{"compound": "MgB2(10-11) [P6/mmm]/Ca2SnO4(111) [Pbam]", "method": "r2SCAN+rVV10", "shortest interatomic distance across the interface [Å]": 1.43, "interfacial dipole [eV]": 0.856}
{"compound": "Ru(0001) [P6_3/mmc]/GaAs(110) [F-43m], lattice match 3", "method": "r2SCAN+rVV10", "shortest interatomic distance across the interface [Å]": 2.37, "interfacial dipole [eV]": 0.960}
{"compound": "Nb3Au(110) [Pm-3n]/Bi2Al4O9(001) [Pbam]", "method": "r2SCAN+rVV10", "shortest interatomic distance across the interface [Å]": 1.86, "interfacial dipole [eV]": 0.745}
{"compound": "TiN(100) [Fm-3m]/CaF2(110) [Fm-3m]", "method": "r2SCAN+rVV10", "shortest interatomic distance across the interface [Å]": 2.12, "interfacial dipole [eV]": 1.36}
{"compound": "TiSi2(010) [Cmcm]/Ca3SnO(110) [Pm-3m], lattice match 2", "method": "r2SCAN+rVV10", "shortest interatomic distance across the interface [Å]": 2.77, "interfacial dipole [eV]": 2.89}
{"compound": "Fm-3m Ca(100) on Cmcm TiSi2(010)", "method": "r2SCAN+rVV10", "shortest interatomic distance across the interface [Å]": 2.89, "work function difference (Ca minus TiSi2) [eV]": -2.46}
{"compound": "Mo(110) [Im-3m]/PdF4(010) [Fdd2]", "method": "r2SCAN+rVV10", "shortest interatomic distance across the interface [Å]": 2.04}
{"compound": "Fm-3m Pt(100) on Fm-3m Ba2MgWO6(100)", "method": "r2SCAN+rVV10", "shortest interatomic distance across the interface [Å]": 2.13, "interfacial dipole [eV]": 1.41}
{"compound": "Im-3m Ta(110) on Fm-3m RbF(100)", "method": "r2SCAN+rVV10", "shortest interatomic distance across the interface [Å]": 2.13}
{"compound": "PtSb(10-11) [P6_3/mmc]/PbTe(100) [Fm-3m]", "method": "r2SCAN+rVV10", "shortest interatomic distance across the interface [Å]": 2.69, "interfacial dipole [eV]": 0.612}
{"compound": "P2O5(100) [Pnma]/SiO2(10-11) [P3_221], lattice match 2", "method": "r2SCAN+rVV10", "shortest interatomic distance across the interface [Å]": 1.67}
{"compound": "MgCu2(100) [Fd-3m]/Ba2ZnSb2(010) [Ibam]", "method": "r2SCAN+rVV10", "shortest interatomic distance across the interface [Å]": 2.58, "interfacial dipole [eV]": 1.71}
{"compound": "TiAl(101) [P4/mmm]/BN(110) [F-43m]", "method": "r2SCAN+rVV10", "shortest interatomic distance across the interface [Å]": 1.93, "interfacial dipole [eV]": -1.15}
{"compound": "NdSe(100) [Fm-3m]/AlSb(110) [F-43m]", "method": "r2SCAN+rVV10", "shortest interatomic distance across the interface [Å]": 3.17, "interfacial dipole [eV]": -2.11}
{"compound": "P4/nmm HfSiS(001) on Fd-3m Si(100)", "method": "r2SCAN+rVV10", "shortest interatomic distance across the interface [Å]": 2.30, "interfacial dipole [eV]": -0.138}
{"compound": "Al(100) [Fm-3m]/Sr3Sn2O7(100) [Cmcm]", "method": "r2SCAN+rVV10", "shortest interatomic distance across the interface [Å]": 1.85, "interfacial dipole [eV]": 3.39}
{"compound": "Fm-3m Cu(100) on I4/mmm Bi2O2Te(103)", "method": "r2SCAN+rVV10", "shortest interatomic distance across the interface [Å]": 2.05, "interfacial dipole [eV]": 0.473}
{"compound": "TiSi(210) [Pnma]/GeAsSe(001) [Pnna]", "method": "r2SCAN+rVV10", "shortest interatomic distance across the interface [Å]": 2.57, "interfacial dipole [eV]": 0.0194}
{"compound": "Ni2Si(001) [Pnma]/SrCaSn(100) [Pnma]", "method": "r2SCAN+rVV10", "shortest interatomic distance across the interface [Å]": 2.64, "interfacial dipole [eV]": 2.70}
{"compound": "Mn2Au(001) [I4/mmm]/NaTlO2(10-14) [R-3m]", "method": "r2SCAN+rVV10", "shortest interatomic distance across the interface [Å]": 1.84, "interfacial dipole [eV]": 0.358}
{"compound": "TiIr3(100) [Pm-3m]/Ca4Al6O13(100) [I-43m]", "method": "r2SCAN+rVV10", "shortest interatomic distance across the interface [Å]": 1.83, "interfacial dipole [eV]": 3.09}
{"compound": "ZrSi2(001) [Cmcm]/PrAlO3(10-14) [R-3c]", "method": "r2SCAN+rVV10", "shortest interatomic distance across the interface [Å]": 1.78, "interfacial dipole [eV]": 0.690}
{"compound": "Si(111) [Fd-3m]/CdF2(111) [Fm-3m]", "method": "r2SCAN+rVV10", "shortest interatomic distance across the interface [Å]": 1.68}
{"compound": "Ti2AlC(0001) [P6_3/mmc]/Th2N2Te(103) [I4/mmm]", "method": "r2SCAN+rVV10", "shortest interatomic distance across the interface [Å]": 2.10, "interfacial dipole [eV]": 2.20}